Within PET-OMat-S (machine-learned potential), HZO (HfZrO4) (Cmmm) is found to have a volume of 12.9 Å³ per atom.
ZrTi3Si2Ge2 (Pm) ((001) in-plane biaxial strain of -0.5%) was studied in DFT-PBEsol, where its volume equals 15.7 Å³ per atom.
Ga2PAs (P3m1) (-3% biaxial strain in the (10-10) plane) was studied in PET-OMat-S (machine-learned potential), where its energy relative to the unstrained cell equals 18.98 meV/atom and its mean in-plane stress, positive in tension equals -4.712 GPa.
InSbTe3 (R3m) (under uniaxial strain of +1% in the [11-20] direction) was studied in PBE+D3(BJ), where its lattice constant a equals 4.280 Å, its lattice constant c equals 29.01 Å, its density equals 6.662 g/cm³, its mean distance to the nearest neighbour equals 2.981 Å, its shortest distance from In to its first shell of neighbours equals 2.912 Å and its longest distance from In to its first shell of neighbours equals 3.120 Å.
K2FeNiF6 (Pbam) was studied in DFT-r2SCAN, where its largest spin moment on one atom equals 3.650 μB.
Within PBE+SOC, SiSn (P63mc) (remark: doubtful: it includes the strain energy of another functional's geometry) is found to have a formation energy of 0.18 eV per atom.
Within SevenNet-l3i5 (machine-learned potential), PtAuIn2Ge2 (R-3m) (under uniaxial strain of -1.6% in the [11-20] direction) is found to have a volume of 22.2 Å³ per atom.
Ga2PN (P-4m2) (pressure: 4 GPa) was studied in HSE06+D3(BJ)-ATM, where its calculated smallest direct gap equals 0.346 eV.
Within DFT (LDA), TaMoCN (R3m) is found to have a density of states within about 0.2 eV of the Fermi level of 0.351 states/eV per atom and a mean Fermi velocity of 5.739 10⁵ m/s.
barium aluminum tantalate (Ba2AlTaO6) (P4/mmm) was studied in DFT-PBE (remark: without LO-TO splitting), where its highest zone-center phonon frequency equals 675 cm⁻¹.
rock-salt sodium bromide (Fm-3m) (under uniaxial strain of +1% in the [001] direction) was studied in DFT-PBE, where its density equals 3.110 g/cm³, its mean distance to the nearest neighbour equals 3.005 Å, its shortest distance from Na to its first shell of neighbours equals 3.005 Å, its longest distance from Na to its first shell of neighbours equals 3.041 Å and its mean transverse strain equals -0.196 %. In experiments on unstrained NaBr (Fm-3m), the density is 3.2 g/cm³ (single crystal, 293 K).
PtNiCu2Al4 (Pmmm) was studied in DFT-PBEsol (remark: without LO-TO splitting), where its highest zone-center phonon frequency equals 388 cm⁻¹.
aluminum (Al) (Fm-3m) was studied in SevenNet-l3i5 (machine-learned potential), where its bulk modulus equals 76 GPa. Experiment gives it a bulk modulus of 75.5 GPa (293 K).
PtPd3Ni2Si3 (Amm2) (under uniaxial strain of +3% in the [100] direction) was studied in LDA (VWN), where its density of states within about 0.2 eV of the Fermi level equals 0.233 states/eV per atom.
CsLaNb2O7 (P4/mmm) was studied in DFT-PBEsol, where its calculated band gap equals 1.63 eV.
Within PET-OMAD-S (machine-learned potential), Bi3Sb (R3m) ((0001) in-plane biaxial strain of +0.5%) is found to have a lowest optical phonon at the zone centre (negative if imaginary) of 48.65 cm⁻¹.
SnPtTe4 (P-3m1) was studied in PBE+D3(BJ), where its density of states within about 0.2 eV of the Fermi level equals 0.467 states/eV per atom.
Ta2Ru2NiCo3 (C2/m) was studied in DFT-PBE, where its density of states within about 0.2 eV of the Fermi level equals 1.000 states/eV per atom.
Within DFT-PBEsol, AuIn3As2Se2 (P-4m2) (remark: without LO-TO splitting) is found to have a highest zone-center phonon frequency of 216 cm⁻¹.
AgNi (P3m1) was studied in DFT-r2SCAN, where its calculated band gap equals 0.00 eV.
Within DFT-r2SCAN, NbSbI (P3m1) (remark: doubtful: it includes the strain energy of another functional's geometry) is found to have a formation energy of -0.10 eV per atom.
rock-salt TiN (Fm-3m) was studied in optB88-vdW (remark: without LO-TO splitting), where its highest zone-center phonon frequency equals 505 cm⁻¹.
AuCoIn (P63/mmc) was studied in RPBE, where its density of states within about 0.2 eV of the Fermi level equals 0.961 states/eV per atom, its spin polarisation near the Fermi level equals -52.60 % and its largest spin moment on one atom equals 0.836 μB.
Within DFT (LDA), millerite (nickel(II) sulfide) (R3m) is found to have a density of states within about 0.2 eV of the Fermi level of 0.456 states/eV per atom.
An isolated sheet of molybdenum trichloride (MoCl3) (biaxial in-plane strain ε = +3.6%) was studied in rSCAN, where its net magnetic moment equals 0.25 μB per atom.
Within optB88-vdW, WMoSe2Te2 (P3m1) is found to have a hole mass (harmonic mean over directions) of 1.068 m_e.
Within DFT-PBE, TiPtNi2Si4 (Pm) (-0.8% biaxial strain in the (001) plane) is found to have a density of states within about 0.2 eV of the Fermi level of 0.334 states/eV per atom, an energy relative to the unstrained cell of 0.960 meV/atom and a mean in-plane stress, positive in tension of -1.368 GPa.
Within PBE0, Ge3Si5 (P3m1) (shear strain of +5.4% between the [1-100] and [11-20] directions) (remark: doubtful: the step to a band edge, which was taken from another method's bands, may not hold here) is found to have a calculated smallest direct gap of 1.180 eV.
wurtzite lithium chloride (shear strain of +3% between the [0001] and [11-20] directions) was studied in PET-MAD-S 1.6 (machine-learned potential), where its energy relative to the unstrained cell equals 0.478 meV/atom and its shear stress equals 0.241 GPa.
Within DFT (LDA), scandium(III) selenide (Sc2Se3) (R-3m) is found to have a lowest optical phonon at the zone centre (negative if imaginary) of 69.10 cm⁻¹.
Within DFT-PBE, CoAu (R-3m) (using the AgAu cell parameters) is found to have a net magnetic moment of 0.95 μB per atom.
Within PET-OMat-S (machine-learned potential), PdNi3GeSi3 (Pm) is found to have a formation energy of -0.42 eV per atom.